Compound & Symmetry & System & Theory & Result \\
\hline
rhombohedral GeIn$_2$Te$_4$ & R$\bar{3}$m & lattice fixed to that of GeBi$_2$Te$_4$ & rVV10 & lowest optical phonon at the zone centre (negative if imaginary) -69.22 cm⁻¹ \\
rhombohedral Mo$_2$CrMn$_3$ & R$\bar{3}$m & +0.5% isotropic strain within the (0001) plane & MACE-MPA-0 (machine-learned potential) & lowest optical phonon at the zone centre (negative if imaginary) 50.42 cm⁻¹ \\
rhombohedral NaZnSeH & R$\bar{3}$m & (11$\bar{2}$0) in-plane biaxial strain of +1.5%, no out-of-plane cell relaxation & PBEsol & lowest optical phonon at the zone centre (negative if imaginary) 44.88 cm⁻¹; mean electronic relative permittivity 5.203; long-wavelength refractive index (mean over directions) 2.281 \\
tetragonal BaRh$_2$GeAs & I4mm & +3% isotropic strain within the (001) plane & rev-vdW-DF2 & lowest optical phonon at the zone centre (negative if imaginary) 79.90 cm⁻¹ \\
cubic VRhSn & F$\bar{4}$3m & lattice fixed to that of TaRhSn & r2SCAN & lowest optical phonon at the zone centre (negative if imaginary) 168.5 cm⁻¹ \\
Sn2Ge5C & Cmm2 & +1.6% biaxial strain in the (100) plane, other dimensions held & PET-OMat-S (machine-learned potential) & lowest optical phonon at the zone centre (negative if imaginary) 54.25 cm⁻¹ \\
monoclinic sodium nickel dioxide & P2$_1$/c & +1.5% shear deformation between [100] and [010] & r2SCAN & lowest optical phonon at the zone centre (negative if imaginary) 145.4 cm⁻¹ \\
ZrMnCoGe & F-43m & - & LDA & lowest optical phonon at the zone centre (negative if imaginary) 200.8 cm⁻¹ \\
cubic NaYOsH$_6$ & F$\bar{4}$3m & pressure: 4 GPa & r2SCAN & lowest optical phonon at the zone centre (negative if imaginary) 170.0 cm⁻¹; mean electronic relative permittivity 4.912; long-wavelength refractive index (mean over directions) 2.216; birefringence (extraordinary less ordinary index) 0.000 \\
monoclinic Y$_3$LuB$_4$ & Cm & +0.8% isotropic strain within the (001) plane & PBEsol & lowest optical phonon at the zone centre (negative if imaginary) 115.9 cm⁻¹ \\
trigonal CsLiNiF$_6$ & P312 & lattice fixed to that of CsLiPdF$_6$ & PET-OMAD-S (machine-learned potential) & lowest optical phonon at the zone centre (negative if imaginary) 47.25 cm⁻¹ \\
TlGeP & P3m1 & - & LDA & lowest optical phonon at the zone centre (negative if imaginary) 32.15 cm⁻¹ \\
tetragonal NaLaYAg & P4mm & - & optPBE-vdW & lowest optical phonon at the zone centre (negative if imaginary) 69.63 cm⁻¹ \\
InGa3P4 & Pm & at 6 GPa & PBE0 & lowest optical phonon at the zone centre (negative if imaginary) 55.43 cm⁻¹ \\
hexagonal dihafnium sulfide & P6$_3$/mmc & (10$\bar{1}$0) in-plane biaxial strain of +2.4%, no out-of-plane cell relaxation & HSE06 & lowest optical phonon at the zone centre (negative if imaginary) 72.46 cm⁻¹ \\
gamma-InSe & R3m & +1.5% shear strain between [1-100] and [0001] & HSE06+D3 & lowest optical phonon at the zone centre (negative if imaginary) 39.23 cm⁻¹ \\